Simulation summary

| Compound | Space group | Case | Method | Remark | Result |
|---|---|---|---|---|---|
| Mo₂NbTaS₈ | Pmm2, #25 | Fe incorporated on the Nb sublattice (Fe(Nb)), 1 out of 4 | vdW-DF-cx | - | electronic density of states near the Fermi level (within about 0.4 eV) 0.251 states/eV per atom |
| Zr3NbCu2 | P4/mmm | Ta substituting for Nb, 1 in 4 | PBEsol | - | electronic density of states near the Fermi level (within about 0.4 eV) 1.131 states/eV per atom |
| VMoS₃Te | P3m1, #156 | I incorporated on the Te sublattice (I(Te)) (next to 3 Mo), 16.7% I-doped | LDA | - | electronic density of states near the Fermi level (within about 0.4 eV) 0.415 states/eV per atom; spin polarization ratio near the Fermi energy -23.14 %; total magnetization of the cell 4.104 Bohr magnetons; largest local spin magnetic moment μ_spin 0.905 Bohr magnetons |
| Ag₂PdCa₃ | P4/mmm, #123 | - | LAK | - | electronic density of states near the Fermi level (within about 0.4 eV) 0.537 states/eV per atom |
| anti-CdI2-type Ti2O | P-3m1 | Pb substituting for Ti, 1 in 18 | AM05 | - | electronic density of states near the Fermi level (within about 0.4 eV) 0.453 states/eV per atom |
| CrV₃Zr₂ | R3̄m, #166 | Nb incorporated on the vanadium sublattice (Nb(V)), 1 out of 12 | mBEEF | - | electronic density of states near the Fermi level (within about 0.4 eV) 1.343 states/eV per atom |
| Nb₆Si₅ | C2/c, #15 | neutral missing Nb atom (v(Nb)) (5-fold site), cell size N_atoms = 44 | r²SCAN | - | electronic density of states near the Fermi level (within about 0.4 eV) 0.496 states/eV per atom |
| TaNbNi | Fmmm | - | HISS | - | electronic density of states near the Fermi level (within about 0.4 eV) 0.689 states/eV per atom |
| Ti5Sn3 | P63/mcm | - | HSEsol | - | electronic density of states near the Fermi level (within about 0.4 eV) 0.492 states/eV per atom |
| HfTi5V2N4 | Pm | Mo substituting for V (site 1 of 2), 16.7% Mo | rev-vdW-DF2 | - | electronic density of states near the Fermi level (within about 0.4 eV) 0.574 states/eV per atom |
| NiCo₅Se₈ | I4̄m2, #119 | neutral missing Co atom (v(Co)) (4-fold site), cell size N_atoms = 28 | HSE06 | doubtful: the cells may be in different spin or electronic states, so their differences needn't come from the stated change | electronic density of states near the Fermi level (within about 0.4 eV) 0.399 states/eV per atom |
| Sr4Ti4O11 | Pmm2 | N substituting for O (site 1 of 5), 1 in 22 | PBEsol | - | electronic density of states near the Fermi level (within about 0.4 eV) 0.263 states/eV per atom; spin polarization ratio near the Fermi energy 13.02 %; total magnetization of the cell 2.296 Bohr magnetons; largest local spin magnetic moment μ_spin 0.142 Bohr magnetons |
| Pd₂Sc₅As | Fmmm, #69 | neutral Pd-on-Sc antisite (Pd(Sc)) (11-fold site), cell size N_atoms = 32 | r2SCAN+SOC | - | electronic density of states near the Fermi level (within about 0.4 eV) 0.807 states/eV per atom |
| Cu₁₀ZrSr | Pmmm, #47 | - | r²SCAN | - | electronic density of states near the Fermi level (within about 0.4 eV) 0.521 states/eV per atom |
| L12 Ir₃Ti | - | Zr incorporated on the Ti sublattice (Zr(Ti)), 1 out of 8 | r2SCAN+D3(BJ)+SOC | - | electronic density of states near the Fermi level (within about 0.4 eV) 0.677 states/eV per atom |
| Pd₃V₂ | I4/mmm, #139 | - | HSE06 | - | electronic density of states near the Fermi level (within about 0.4 eV) 0.681 states/eV per atom |